Calculated properties

1. rutile TiO₂ in P4₂/mnm, No. 136, Pt_Ti center, charge -1, spin 1/2, about D2h symmetry, nucleus: Ti with 6 O at 1.88 to 1.99 Å, 3.58 Å from the atom with the most spin, mean of 4 alike: DD-PBE0 on HSE06 geometries (remark: not checked against measurements) nuclear quadrupole coupling constant CQ of ⁴⁷Ti -25.2 MHz